DFT results

According to transition-state theory on rev-vdW-DF2//r²SCAN+rVV10, the reaction SiH(NMe2)3 → Si(NMe2)3* + H* (SiH(NMe2)3 = tris(dimethylamino)silane) at a full inhibitor layer of butanethiol (bound by BuSH → C4H9S* + ½ H2; 5.7 per nm²) on bare Ru(0001) (1.57 nm² cell, gas at 10 Pa) (remark: not checked against measurements; from a constrained structure, not a true saddle; the final products' energy is unknown; the inhibitors move aside, over an unknown barrier; with estimated vibrations) has a log10 of the net rate per site in s⁻¹ at 150 °C, for this reaction in the absence of competing ones of -72.4, a log10 of the net rate per site in s⁻¹ at 250 °C, for this reaction in the absence of competing ones of -59.3 and a log10 of the net rate per site in s⁻¹ at 350 °C, for this reaction in the absence of competing ones of -50.4.

According to HSE06-D3(BJ)//r²SCAN+rVV10, H2O adsorbed on a full inhibitor layer of 2,2,6,6-tetramethyl-3,5-heptanedione (enol) (bound by Hthd + OH* → C11H19O2* + H2O; 1.7 per nm²) on amorphous HfO2 with 6.7 OH per nm² (1.19 nm² cell) (remark: r2SCAN+rVV10 missed its lab check on layers' densities and losses; one patch of a glass that a learned potential made) has a molecular E_ads, negative for exothermic adsorption of -1.02 eV.

According to transition-state theory on r²SCAN+rVV10, the reaction Mo(CO)6 → Mo(CO)5* + CO* at a full inhibitor layer of octylphosphonic acid (bound by OctPO3H2 → PC8H18O3* + ½ H2; 5.0 per nm²), less one molecule per cell, on bare TiN(100) (1.78 nm² cell, gas at 10 Pa) (remark: not checked against measurements; a surface atom is drawn up, over an unknown barrier; from a constrained structure, not a true saddle; its electronic state is in doubt; the final products' energy is unknown; with estimated vibrations) has a log10 of the net rate per site in s⁻¹ at 150 °C, for this reaction in the absence of competing ones of -78.4, a log10 of the net rate per site in s⁻¹ at 250 °C, for this reaction in the absence of competing ones of -63.8 and a log10 of the net rate per site in s⁻¹ at 350 °C, for this reaction in the absence of competing ones of -53.8.

According to rev-vdW-DF2//r²SCAN+rVV10, the reaction [C6H5S]* + HfCl4 → Cl* + [C6H5S]HfCl3* at a full inhibitor layer of benzenethiol (bound by PhSH → C6H5S* + ½ H2; 2.0 per nm²), less one molecule per cell, on clean W(110) (1.48 nm² supercell) (remark: not checked against measurements) has an adsorbed-product state energy with respect to the isolated reactants of -2.11 eV.

According to optB88-vdW//r²SCAN+rVV10, the reaction RuCpEt(CO)2 → Ru(C5H5)Et(CO)* + CO* (RuCpEt(CO)2 = dicarbonyl(cyclopentadienyl)(ethyl)ruthenium) on clean Co(0001) (0.84 nm² supercell) (remark: r2SCAN+rVV10 missed its lab check on barriers) has an activation energy from the adsorbed state of 0.15 eV and an energy of the transition state with respect to the separated reactants of -1.77 eV.

According to transition-state theory on rev-vdW-DF2//r²SCAN+rVV10, the reaction [C6H5O]* + Hf(NMe2)4 → NMe2* + [C6H5O]Hf(NMe2)3 (Hf(NMe2)4 = tetrakis(dimethylamido)hafnium) at a full inhibitor layer of phenol (bound by phenol → C6H5O* + H*; 1.7 per nm²), less one molecule per cell, on amorphous Si3N4 surface with 4.3 NH2 nm⁻² and 4.3 NH nm⁻² (A = 1.16 nm², P = 10 Pa) (remark: not checked against measurements; from a constrained structure, not a true saddle; its edge-sharing tetrahedra may be unusually reactive; one patch of a glass that a learned potential made; the slab has a lower form; with estimated vibrations) has a log10 of the net rate per site in s⁻¹ at 150 °C, for this reaction in the absence of competing ones of -10.6, a log10 of the net rate per site in s⁻¹ at 250 °C, for this reaction in the absence of competing ones of -9.7 and a log10 of the net rate per site in s⁻¹ at 350 °C, for this reaction in the absence of competing ones of -9.1.

At the transition-state theory on r²SCAN+rVV10 level, tricarbonyl(trimethylenemethane)ruthenium adsorbed on a full inhibitor layer of butanethiol (bound by BuSH → C4H9S* + H*; 0.7 per nm²) on dried amorphous SiO2, with strained, exposed Si and 1.4 free OH per nm² (1.45 nm² cell, gas at 10 Pa) (remark: not checked against measurements; one patch of a glass that a learned potential made; the slab has a lower form; with estimated vibrations) shows a log₁₀ of the equilibrium fractional surface coverage of the undissociated molecule at 250 °C, reactions excluded of -7.2.

At the transition-state theory on optB88-vdW//r²SCAN+rVV10 level, the reaction [C4H12O3Si]* + Mo(CO)6 → [C4H12O3Si]Mo(CO)5* + CO at a full inhibitor layer of butyltrihydroxysilane (bound by Si(nBu)(OH)3 → SiC4H11O3* + ½ H2; 5.2 per nm²), less one molecule per cell, on bare Mo(110) (1.54 nm² cell, gas at 10 Pa) (remark: not checked against measurements; from a constrained structure, not a true saddle; the reference layer relaxed to a lower form; with estimated vibrations) shows a log10 k_fwd (k_fwd in s⁻¹, adsorbed reactant) at 250 °C of -36.6.

At the optB88-vdW//r²SCAN+rVV10 level, the reaction N-H* + HfCl4 → N-HfCl3* + HCl at a full inhibitor layer of butanethiol (bound by BuSH + NH2* → C4H9S* + NH3; 3.4 per nm²), less one molecule per cell, on NH2/H-terminated Si(100)-(2×1) (one of each per dimer, all NH2 on the same side of the dimer row) (1.18 nm² supercell) (remark: not checked against measurements) shows an adsorbed-product state energy with respect to the isolated reactants of -0.26 eV and a ΔE, separated reactants → separated products of 0.11 eV.

According to transition-state theory on optB88-vdW//r²SCAN+rVV10, the reaction O-H* + hexyne → O-(hexyne·H)* (with one of the surface's O pulled off it and onto the C; hexyne = 3-hexyne) on Cu2O(100) surface bearing 5.6 bridging OH groups per nm², representing the native oxide of copper (A = 1.43 nm², P = 10 Pa) (remark: r2SCAN+rVV10 missed its lab check on sticking probabilities; a lower path may exist) has a log10 of the net rate per site in s⁻¹ at 150 °C, for this reaction in the absence of competing ones of -8.7, a log10 of the net rate per site in s⁻¹ at 250 °C, for this reaction in the absence of competing ones of -7.4, a log10 of the net rate per site in s⁻¹ at 350 °C, for this reaction in the absence of competing ones of -6.4 and a log10 of the net rate per site in s⁻¹ at 450 °C, for this reaction in the absence of competing ones of -5.9.

At the transition-state theory on optB88-vdW//r²SCAN+rVV10 level, the reaction EtOH → OEt* + H* (by O-H scission, on the surface's metal atoms; EtOH = ethanol) on clean c-TaN(100), distorted (A = 1.54 nm², P = 10 Pa) (remark: r2SCAN+rVV10 missed its lab check on sticking probabilities; a structure isn't fully relaxed; its electronic state is in doubt; the ideal slab's distortion is peculiar to this cell) shows a log10 of the net rate per site in s⁻¹ at 150 °C, for this reaction in the absence of competing ones of 4.6, a log10 of the net rate per site in s⁻¹ at 250 °C, for this reaction in the absence of competing ones of 4.5, a log10 of the net rate per site in s⁻¹ at 350 °C, for this reaction in the absence of competing ones of 4.3 and a log10 of the net rate per site in s⁻¹ at 450 °C, for this reaction in the absence of competing ones of 4.0.

According to r²SCAN+rVV10, the reaction MoCl5 → MoCl4* + Cl* at a full inhibitor layer of benzoic acid (bound by PhCOOH + OH* → C7H5O2* + H2O; 4.5 per nm²) on amorphous Al2O3 with 7.2 OH/nm² (1.11 nm² supercell) (remark: not checked against measurements; from a constrained structure, not a true saddle; one patch of a glass that a learned potential made; the slab has a lower form) has an energy of the transition state with respect to the separated reactants of 4.04 eV, an activation energy from the adsorbed state of 4.57 eV and a transition-state energy difference between the inhibited and uninhibited surfaces (inhibited − uninhibited, each at its best site) of 5.80 eV.

At the RPBE//r²SCAN+rVV10 level, the reaction Ru(tmm)(CO)3 → Ru(CO)3* + tmm* (Ru(tmm)(CO)3 = tricarbonyl(trimethylenemethane)ruthenium) on clean Cu(110) (1.08 nm² supercell) (remark: r2SCAN+rVV10 missed its lab check on barriers; a higher saddle may lie on the way; crowded by its periodic images; the adsorbed molecule has a nearly broken bond) shows an activation energy from the adsorbed state of 0.31 eV.